Simulation summary

DFT-r2SCAN predicts that tetragonal CoFeTa<sub>10</sub> in I4/mmm has a crystallographic density D<sub>x</sub> of 15.74 g/cm³, a mean nearest-neighbour distance of 2.778 angstrom, a lattice parameter a of 4.549 angstrom, a c of 19.62 angstrom and a d<sub>avg</sub> (Ta site to first-shell neighbours) of 2.972 angstrom.
DFT-PBEsol gives rhombohedral Co<sub>3</sub>Fe<sub>2</sub>Pd<sub>2</sub> in R3m a crystallographic density D<sub>x</sub> of 9.849 g/cm³, a mean nearest-neighbour distance of 2.487 angstrom, a lattice parameter a of 2.604 angstrom, a c of 43.19 angstrom and an average Pd-site bond length (12 nearest neighbors) of 2.658 angstrom.
DFT-r2SCAN predicts that In5Br4I in C2/m has a crystallographic density D<sub>x</sub> of 4.545 g/cm³, a mean nearest-neighbour distance of 3.237 angstrom, a lattice parameter a of 15.53 angstrom, a b-axis lattice constant of 4.740 angstrom, a c of 11.61 angstrom and an interaxial angle β in the conventional cell of 119.2 degrees.
DFT-r2SCAN gives trigonal BN<sub>8</sub>Sc<sub>3</sub>Y<sub>4</sub> in P3m1 a crystallographic density D<sub>x</sub> of 4.133 g/cm³, a mean nearest-neighbour distance of 2.055 angstrom, a lattice parameter a of 3.710 angstrom, a c of 20.67 angstrom and a d<sub>avg</sub> (Sc site to first-shell neighbours) of 2.143 angstrom.
DFT-PBEsol gives orthorhombic Co<sub>5</sub>Mn<sub>3</sub> in Pmm2 a crystallographic density D<sub>x</sub> of 9.502 g/cm³, a mean nearest-neighbour distance of 2.393 angstrom, a lattice parameter a of 2.413 angstrom, a b-axis lattice constant of 7.853 angstrom, a c of 4.237 angstrom and an average Mn-site bond length (12 nearest neighbors) of 2.418 angstrom.
r²SCAN+rVV10 predicts that trigonal Br<sub>2</sub>Cl<sub>4</sub>Ge<sub>3</sub> in P-3m1 has a crystallographic density D<sub>x</sub> of 3.618 g/cm³, a mean nearest-neighbour distance of 2.708 angstrom, a lattice parameter a of 3.911 angstrom, a c of 18.00 angstrom and an average Ge-site bond length (6 nearest neighbors) of 2.721 angstrom.
DFT-PBEsol predicts that cubic AgW<sub>3</sub> in Fm-3m has a crystallographic density D<sub>x</sub> of 17.17 g/cm³, a mean nearest-neighbour distance of 2.746 angstrom, a lattice parameter a of 6.341 angstrom and an average Ag-site bond length (8 nearest neighbors) of 2.746 angstrom.
DFT-r2SCAN predicts that rhombohedral Cu<sub>2</sub>Mg<sub>4</sub>Pd in R-3m has a crystallographic density D<sub>x</sub> of 4.557 g/cm³, a mean nearest-neighbour distance of 2.677 angstrom, a lattice parameter a of 4.423 angstrom, a c of 21.34 angstrom and an average Cu-site bond length (11 nearest neighbors) of 2.794 angstrom.
DFT-r2SCAN gives C2GeSi in R3m a crystallographic density D<sub>x</sub> of 4.223 g/cm³, a mean nearest-neighbour distance of 1.849 angstrom, a lattice parameter a of 2.901 angstrom, a c of 40.38 angstrom and an average C-site bond length (4 nearest neighbors) of 1.774 angstrom.
DFT-PBEsol gives tetragonal AlMo<sub>5</sub>Ti<sub>4</sub> in P4/mmm a crystallographic density D<sub>x</sub> of 7.604 g/cm³, a mean nearest-neighbour distance of 2.700 angstrom, a lattice parameter a of 3.212 angstrom, a c of 14.78 angstrom and an average Mo-site bond length (8 nearest neighbors) of 2.710 angstrom.
DFT-HSE06 predicts that monoclinic CaMgRb<sub>2</sub>Sb<sub>2</sub> in P2<sub>1</sub>/m has a crystallographic density D<sub>x</sub> of 3.519 g/cm³ and a mean nearest-neighbour distance of 3.265 angstrom.
DFT-PBEsol gives orthorhombic AgGeSm in Cmc2<sub>1</sub> a crystallographic density D<sub>x</sub> of 8.344 g/cm³, a mean nearest-neighbour distance of 2.776 angstrom, a lattice parameter a of 4.489 angstrom, a b-axis lattice constant of 7.797 angstrom, a c of 7.525 angstrom and an average Ag-site bond length (3 nearest neighbors) of 2.617 angstrom.
r²SCAN+D3(BJ) gives SiS2 in P63/mmc a crystallographic density D<sub>x</sub> of 2.827 g/cm³, a mean nearest-neighbour distance of 2.354 angstrom, a lattice parameter a of 3.217 angstrom, a c of 12.09 angstrom and a shortest interatomic distance involving Si of 2.354 angstrom. In the lab, SiS2 (Ibam) shows a density of 2020 kg/m³, or 2.02 g/cm³ (298 K).
DFT-HSE06 predicts that K3BBi2 in C2/c has a crystallographic density D<sub>x</sub> of 3.833 g/cm³, a mean nearest-neighbour distance of 2.713 angstrom, a lattice parameter a of 10.58 angstrom, a b-axis lattice constant of 9.832 angstrom, a c of 9.776 angstrom and an interaxial angle β in the conventional cell of 111.5 degrees.
DFT-r2SCAN predicts that hexagonal TaC (tantalum(IV) carbide) in P6<sub>3</sub>/mmc has a crystallographic density D<sub>x</sub> of 12.24 g/cm³, a mean nearest-neighbour distance of 2.141 angstrom, a lattice parameter a of 3.708 angstrom, a c of 4.397 angstrom and an average C-site bond length (4 nearest neighbors) of 2.155 angstrom. Measurements on TaC (NaCl type, Fm-3m) find a density of 14.5 g/cm³ (X-ray density).
DFT-PBEsol predicts that orthorhombic As<sub>4</sub>Fe<sub>4</sub>LiU in Cmmm has a crystallographic density D<sub>x</sub> of 8.634 g/cm³, a mean nearest-neighbour distance of 2.420 angstrom, a lattice parameter a of 5.516 angstrom, a c of 5.495 angstrom and an average As-site bond length (5 nearest neighbors) of 2.324 angstrom.
DFT-PBEsol predicts that orthorhombic La<sub>4</sub>RuZn<sub>3</sub> in Pmm2 has a crystallographic density D<sub>x</sub> of 7.077 g/cm³, a mean nearest-neighbour distance of 2.826 angstrom, a lattice parameter a of 3.987 angstrom, a b-axis lattice constant of 4.587 angstrom, a c of 10.94 angstrom and an average Zn-site bond length (9 nearest neighbors) of 3.068 angstrom.
DFT-PBEsol predicts that orthorhombic AlCu<sub>2</sub>Ir<sub>2</sub>Ti<sub>3</sub> in Pmm2 has a crystallographic density D<sub>x</sub> of 9.863 g/cm³, a mean nearest-neighbour distance of 2.513 angstrom, a lattice parameter a of 4.304 angstrom, a b-axis lattice constant of 4.364 angstrom, a c of 6.114 angstrom and an average Ir-site bond length (14 nearest neighbors) of 2.814 angstrom.
rev-vdW-DF2 gives Bi3S3Se2 in I4/mmm a crystallographic density D<sub>x</sub> of 7.238 g/cm³, a mean nearest-neighbour distance of 2.718 angstrom, a lattice parameter a of 4.297 angstrom, a c of 43.79 angstrom and an average Se-site bond length (4 nearest neighbors) of 2.964 angstrom.
DFT-PBEsol gives Co2HfZr2S8 in C2/m a crystallographic density D<sub>x</sub> of 5.321 g/cm³, a mean nearest-neighbour distance of 2.330 angstrom, a lattice parameter a of 10.95 angstrom, a b-axis lattice constant of 6.968 angstrom, a c of 6.015 angstrom and an interaxial angle β in the conventional cell of 91.17 degrees.
DFT-r2SCAN gives tetragonal Al<sub>2</sub>Co in I4<sub>1</sub>/amd a crystallographic density D<sub>x</sub> of 4.578 g/cm³, a mean nearest-neighbour distance of 2.443 angstrom, a lattice parameter a of 2.735 angstrom, a c of 21.89 angstrom and an average Co-site bond length (12 nearest neighbors) of 2.540 angstrom.
DFT-r2SCAN predicts that rhombohedral GePbSe<sub>2</sub> in R-3m has a crystallographic density D<sub>x</sub> of 7.072 g/cm³, a mean nearest-neighbour distance of 2.927 angstrom, a lattice parameter a of 4.156 angstrom, a c of 41.24 angstrom and an average Pb-site bond length (6 nearest neighbors) of 3.054 angstrom.
DFT-PBEsol predicts that cubic CaFeRaS<sub>6</sub>Sr in F-43m (spins antiparallel between neighbouring (111) planes) has a crystallographic density D<sub>x</sub> of 4.402 g/cm³ and a mean nearest-neighbour distance of 2.506 angstrom.
DFT-PBEsol gives orthorhombic AlGaLi<sub>2</sub>O<sub>4</sub> in Pmn2<sub>1</sub> a crystallographic density D<sub>x</sub> of 3.506 g/cm³, a mean nearest-neighbour distance of 1.831 angstrom, a lattice parameter a of 6.087 angstrom, a b-axis lattice constant of 5.487 angstrom, a c of 4.951 angstrom and an average Ga-site bond length (4 nearest neighbors) of 1.860 angstrom.
DFT-HSE06 predicts that monoclinic CaO<sub>6</sub>Sc<sub>2</sub>Si in Cc has a crystallographic density D<sub>x</sub> of 3.347 g/cm³, a mean nearest-neighbour distance of 1.861 angstrom, a lattice parameter a of 10.77 angstrom, a b-axis lattice constant of 8.971 angstrom, a c of 5.497 angstrom and an interaxial angle β in the conventional cell of 108.3 degrees.
DFT-r2SCAN gives rhombohedral GePdPt<sub>3</sub>Si<sub>3</sub> in R3m a crystallographic density D<sub>x</sub> of 11.63 g/cm³, a mean nearest-neighbour distance of 2.495 angstrom, a lattice parameter a of 6.903 angstrom, a c of 8.807 angstrom and an average Pt-site bond length (13 nearest neighbors) of 2.947 angstrom.
r²SCAN+D3(BJ) predicts that trigonal NbPt<sub>2</sub>SSe<sub>5</sub> in P3m1 has a crystallographic density D<sub>x</sub> of 7.836 g/cm³, a mean nearest-neighbour distance of 2.517 angstrom, a lattice parameter a of 3.616 angstrom, a c of 17.03 angstrom and an average Nb-site bond length (6 nearest neighbors) of 2.623 angstrom.
DFT-HSE06 predicts that MgZnHg2SeTe3 in Pm has a crystallographic density D<sub>x</sub> of 6.287 g/cm³ and a mean nearest-neighbour distance of 2.664 angstrom.
DFT-r2SCAN gives CaAs in Fm-3m a crystallographic density D<sub>x</sub> of 3.532 g/cm³, a mean nearest-neighbour distance of 3.001 angstrom, a lattice parameter a of 6.003 angstrom and a shortest interatomic distance involving Ca of 3.001 angstrom.
DFT-r2SCAN gives NaCl-type indium monophosphide (+1.6% uniaxial deformation along [110]) a crystallographic density D<sub>x</sub> of 5.793 g/cm³, a mean nearest-neighbour distance of 2.741 angstrom, a shortest bond length from In to its first coordination sphere of 2.741 angstrom, a largest In–ligand distance in the first coordination shell of 2.761 angstrom and an avg. transverse strain ε<sub>T</sub> of -0.415 %. In experiments on unstrained InP (F-43m), the density is 4.78 g/cm³ (single crystal, 298 K).
r²SCAN+D3(BJ) predicts that rhombohedral AlSe<sub>2</sub>Ta<sub>2</sub> in R-3m has a crystallographic density D<sub>x</sub> of 9.285 g/cm³, a mean nearest-neighbour distance of 2.596 angstrom, a lattice parameter a of 3.236 angstrom, a c of 32.34 angstrom and an average Al-site bond length (6 nearest neighbors) of 2.841 angstrom.
DFT-r2SCAN predicts that NiTa2O6 in Cmmm (remark: not the ground state) has a crystallographic density D<sub>x</sub> of 8.394 g/cm³, a mean nearest-neighbour distance of 1.952 angstrom, a lattice parameter a of 6.594 angstrom, a b-axis lattice constant of 6.675 angstrom, a c of 9.287 angstrom and an average Ni-site bond length (6 nearest neighbors) of 2.081 angstrom.